compound & system & functional & remark & nuclear quadrupole interaction constant C_Q(¹¹⁵In) [MHz] & quadrupolar asymmetry \\
\hline
InGaZnO$_{4}$ with an amorphous structure & In atom (bonded to 7 O at 2.08 to 2.61 Å), defect-free, melt-quenched sample 7 & r²SCAN & such values missed their lab check, which had only other elements; a learned potential made the glass & 269 & 0.59 \\